## CaPbMoO5 (Imm2)
rev-vdW-DF2 results
photon energy at which the absorption coefficient reaches 10 μm⁻¹: 2.659 eV
optical reflectivity at a wavelength of 589 nm: 18.07 %
real refractive index (589 nm): 2.479
optical constant k at λ = 589 nm: 0.000
real refractive index (193 nm): 2.329
optical constant k at λ = 193 nm: 1.462

## HSSeV (Pm)
r2SCAN+rVV10 results
photon energy at which the absorption coefficient reaches 10 μm⁻¹: 2.022 eV
optical reflectivity at a wavelength of 589 nm: 48.32 %
real refractive index (589 nm): 5.458
optical constant k at λ = 589 nm: 0.737
real refractive index (193 nm): 1.004
optical constant k at λ = 193 nm: 1.871

## Pb2MgCdSn2Se6 (C2)
r2SCANh results
photon energy at which the absorption coefficient reaches 10 μm⁻¹: 1.803 eV
optical reflectivity at a wavelength of 589 nm: 43.90 %
real refractive index (589 nm): 4.623
optical constant k at λ = 589 nm: 1.160
real refractive index (193 nm): 1.248
optical constant k at λ = 193 nm: 1.704

## Bi₃O₂S₄Sb (Cm)
r2SCAN meta-GGA results
photon energy at which the absorption coefficient reaches 10 μm⁻¹: 2.250 eV
optical reflectivity at a wavelength of 589 nm: 37.10 %
real refractive index (589 nm): 4.098
optical constant k at λ = 589 nm: 0.266
real refractive index (193 nm): 1.225
optical constant k at λ = 193 nm: 1.932